crystal	case	method	remark	result
low-cristobalite SiO2(101) carrying 4.9 single (Q³) SiOH groups per 100 Å²	reaction Ge-O-H* + SiCl4 → Ge-O-SiCl3* + HCl (next cycle's ligand exchange; following O-H* + GeCl4 → O-GeCl3* + HCl and then O-GeCl3* + H2O → O-GeCl2(OH)* + HCl and then O-GeCl2(OH)* + H2O → O-GeCl(OH)2* + HCl and then O-GeCl(OH)2* + H2O → O-Ge(OH)3* + HCl; the grafted Ge is bonded to one O of the surface), 1.63 nm² cell	HSE06-D3(BJ)//r2SCAN+rVV10 with a CCSD(T) cluster correction	not checked against measurements	ΔE_ads of the pre-reaction complex (negative when bound) -0.49 eV; reaction energy from separated reactants to separated products -0.59 eV; reaction energy ΔE from non-interacting reactants to adsorbed products, desorption not included -0.85 eV; ΔE for desorption of the volatile product 0.27 eV
Si(111), with one F on each top Si atom	etch step ClF(g) → Cl (on the site's own Si) + F (on the site's own Si), with the surface's Si-Si (the named bond) and Si-F parted, and Si-F formed (the first reaction of ClF near the Si-Si back bond of (*Si)3SiF), 1.15 nm² cell	HSE06-D3(BJ)//r2SCAN+rVV10 with a ωB97M-V cluster correction	not checked against measurements	ΔE_ads before reaction (negative if bound) -0.10 eV; E(product) − E(separated reactants) -4.00 eV
clean Ge(001)-(2×1)	reaction Si2Cl6(g) → Si2Cl5* + Cl* (dissociative adsorption; the two halves go to facing atoms of two dimer rows) at whichever two nearby dimer atoms give the lowest path (bare Ge and bare Ge), 2.56 nm² cell	RPBE//r2SCAN+rVV10	not checked against measurements	adsorption energy of the reactant before it reacts (negative values mean binding) 0.75 eV; energy of the product relative to the separated reactants -0.29 eV; product energy referenced to the separated reactants, at the energetically preferred site found -0.60 eV
clean GaAs(110)	reaction Ga(CH3)3(g) → Ga(CH3)2* + CH3* (dissociative adsorption; Ga(CH3)2 goes to the Sb atom and CH3 to the Ga atom) at two bonded surface atoms (bare Ga and bare Sb), 1.35 nm² cell	HSE06-D3(BJ)//r2SCAN+rVV10	not checked against measurements	adsorption energy of the reactant before it reacts (negative values mean binding) -1.03 eV; energy of the product relative to the separated reactants -1.44 eV
bare α-Al2O3(0001)	reaction SiH(NMe2)3 → SiH(NMe2)2* + NMe2* (dissociative adsorption), 1.37 nm² cell	HSE06-D3(BJ)//r2SCAN+rVV10	not checked against measurements	ΔE_ads of the pre-reaction complex (negative when bound) -2.66 eV; ΔE from isolated reactants to the product in its lowest-energy configuration found -3.27 eV
clean GaAs (110)	reaction AsH3(g) → AsH2* + H* (dissociative adsorption; AsH2 goes to the Al atom and H to the As atom) at two bonded surface atoms (bare Al and bare As), 1.35 nm² cell	ωB97M-V//r2SCAN+rVV10	not checked against measurements	adsorption energy of the reactant before it reacts (negative values mean binding) -0.82 eV; energy of the product relative to the separated reactants -0.34 eV; product energy referenced to the separated reactants, at the energetically preferred site found -0.93 eV
bare AlN(11-20)	reaction GaCl3(g) → GaCl2* + Cl* (dissociative adsorption; GaCl2 goes to the Al atom and Cl to the N atom) at two bonded surface atoms (bare Al and bare N), 1.07 nm² cell	RPBE//r2SCAN+rVV10	not checked against measurements	ΔE_ads of the pre-reaction complex (negative when bound) -2.00 eV
H-terminated 2×1 surface of 3C-SiC(001)	reaction SiHCl(g) + H* → SiH2Cl* (insertion in a surface bond) at a surface Si atom, 1.52 nm² cell	HSE06-D3(BJ)//r2SCAN+rVV10	not checked against measurements	adsorption energy of the reactant before it reacts (negative values mean binding) -0.95 eV; energy of the product relative to the separated reactants -2.35 eV
hydroxylated rutile SnO2(110), with 4.7 terminal OH and 4.7 bridging OH per nm²	reaction O-H* + SnBr4 → O-SnBr3* + HBr (first ligand exchange), 1.29 nm² cell	ωB97M-V//r2SCAN+rVV10	not checked against measurements; sensitive to the slab's thickness	adsorption energy of the reactant before it reacts (negative values mean binding) -0.66 eV; reaction energy from separated reactants to separated products 0.10 eV; product-complex energy relative to the separated reactants (products adsorbed, not yet desorbed) -0.18 eV; energy cost of desorbing the gaseous product from the surface 0.28 eV
hydrogen-terminated InN(0001) surface	reaction InCH3(g) + H* → InH(CH3)* (insertion in a surface bond) at a surface In atom, H on three top atoms in four, 1.30 nm² cell	r2SCAN+rVV10	not checked against measurements	adsorption energy of the reactant before it reacts (negative values mean binding) -2.39 eV
hydroxylated monoclinic HfO2(-111), with 2.3 terminal OH and 2.3 bridging OH per nm²	reaction W(CO)6 → W(CO)5* + CO (neutral ligand's displacement), 1.31 nm² cell	HSE06-D3(BJ)//r2SCAN+rVV10	not checked against measurements; a more strongly bound state lies off this path	adsorption energy of the reactant before it reacts (negative values mean binding) -1.01 eV
bare GaAs(110) surface	reaction NH3 → NH2* + H* (dissociative adsorption), 1.35 nm² cell	r2SCAN+rVV10	not checked against measurements	adsorption energy of the reactant before it reacts (negative values mean binding) -1.34 eV; energy of the product relative to the separated reactants 0.23 eV; product energy referenced to the separated reactants, at the energetically preferred site found -0.21 eV
GaF3(01-12) with one added GaF3 unit	ligand transfer F* + AlCl(CH3)2 → CH3* + AlFCl(CH3), which hands CH3 to the added Ga atom (originally bonded to 6 F), 2.01 nm² cell	HSE06-D3(BJ)//r2SCAN+rVV10	not checked against measurements	ΔE_ads before reaction (negative if bound) -2.21 eV; reaction energy from the separated reactants to the separated products -1.47 eV; final-state energy before desorption, relative to the separated reactants -1.60 eV; desorption energy of the gaseous reaction product 0.13 eV
diamond(100)-(2×1), with one H on each dimer atom	etch step (*C)2(*CH)CH + Br(g) → (*C)2(*CH)C• + HBr(g) (Br• taking H), 1.01 nm² cell	r2SCAN+rVV10	not checked against measurements; the gas has taken charge in one state, which semilocal DFT tends to put too low; without the halogen atom's spin-orbit coupling	ΔE_ads before reaction (negative if bound) -0.77 eV
CuCl(110)	ligand transfer Cl* + Zn(CH3)2 → CH3* + ZnCl(CH3), which hands CH3 to a top Cu atom (originally bonded to 3 Cl), 1.60 nm² cell	HSE06-D3(BJ)//r2SCAN+rVV10	not checked against measurements; the whole slab distorted, so it may not be the real surface	ΔE_ads before reaction (negative if bound) -0.48 eV; final-state energy before desorption, relative to the separated reactants -0.26 eV; energy of reaction from isolated reactants to desorbed products, with the surface in its most stable structure found 0.15 eV
hydroxylated monoclinic ZrO2(-111) slab with 2.3 terminal OH, 2.3 bridging OH and 2.3 H2O per nm² of surface	etch step HCl(g) → Cl (on 1 Zr) + H (on 1 O) (HCl splitting its H-Cl bond, starting over Zr and O), 1.33 nm² cell	RPBE//r2SCAN+rVV10	not checked against measurements	ΔE_ads prior to reaction (< 0 when bound) 0.14 eV; E(product) − E(separated reactants) -0.70 eV; ΔE of the same dissociation, separated reactants to lowest-energy product found, bonding not necessarily as in the equation -0.77 eV
β-Si3N4(0001) functionalized with 6.0 OH and 6.0 NH per square nanometer	reaction O-H* + InMe3 → O-InMe2* + CH4 (first ligand exchange), 1.50 nm² cell	HSE06-D3(BJ)//r2SCAN+rVV10 with a CCSD(T) cluster correction	not checked against measurements	ΔE_ads of the pre-reaction complex (negative when bound) -0.89 eV; reaction energy from separated reactants to separated products -1.58 eV; reaction energy ΔE from non-interacting reactants to adsorbed products, desorption not included -1.80 eV; ΔE for desorption of the volatile product 0.22 eV
hydroxylated anatase TiO2(001) with 4.7 terminal OH/nm²	reaction O-H* + TiCp(NMe2)3 → O-Ti(NMe2)3* + CpH (first ligand exchange), 1.28 nm² cell	r2SCAN+rVV10	not checked against measurements; charge probably enters the slab's conduction band, so it's sensitive to the k-mesh and method	adsorption energy of the reactant before it reacts (negative values mean binding) -0.77 eV
Si0.5Ge0.5(100), with OH on each dimer's Si and H on its Ge, on alternate sides of the row	etch step (*Ge)2(*GeH)Si(OH) + HBr(g) → (*Ge)2SiBr(OH) + *GeH2 (HBr breaking the Si-Ge dimer bond), at the Si that starts bonded to O at 1.66, Ge at 2.39, Ge at 2.39 and Ge at 2.46 Å, whose 2.46 Å bond breaks, 1.22 nm² cell	r2SCAN+rVV10	not checked against measurements; one random arrangement of the alloy	ΔE_ads prior to reaction (< 0 when bound) -0.46 eV; E(product) − E(separated reactants) -1.05 eV
ScF3(100), fivefold site	ligand transfer F* + GaCl3 → Cl* + GaFCl2, which hands Cl to a top Sc atom (originally bonded to 5 F), 1.62 nm² cell	rev-vdW-DF2//r2SCAN+rVV10	not checked against measurements	ΔE_ads before reaction (negative if bound) -1.65 eV; reaction energy from the separated reactants to the separated products 0.47 eV
clean Ta(110)	reaction Ti(NMe2)4 → Ti(NMe2)3* + NMe2* (dissociative adsorption), 1.23 nm² cell	rev-vdW-DF2//r2SCAN+rVV10	not checked against measurements; its electronic state is in doubt	adsorption energy of the reactant before it reacts (negative values mean binding) -2.75 eV; energy of the product relative to the separated reactants -2.40 eV
otherwise H-covered Ge(001) with a (2×1) reconstruction	reaction GeCl4(g) → GeCl3* + Cl* (dissociative adsorption; GeCl3 goes to the Sn atom and Cl to the Ge atom) at neighbouring atoms of two dimers in one row (bare Ge and bare Sn), 2.56 nm² cell	r2SCAN+rVV10	not checked against measurements	adsorption energy of the reactant before it reacts (negative values mean binding) -0.48 eV; energy of the product relative to the separated reactants -2.40 eV
β-ZrF4(100) decorated with a single ZrF4 unit	ligand transfer F* + SOCl2 → Cl* + SOFCl, which hands Cl to the added Zr atom (originally bonded to 6 F), 1.54 nm² cell	HSE06-D3(BJ)//r2SCAN+rVV10	not checked against measurements	ΔE_ads before reaction (negative if bound) -0.97 eV; reaction energy from the separated reactants to the separated products 0.18 eV; final-state energy before desorption, relative to the separated reactants -0.16 eV; desorption energy of the gaseous reaction product 0.34 eV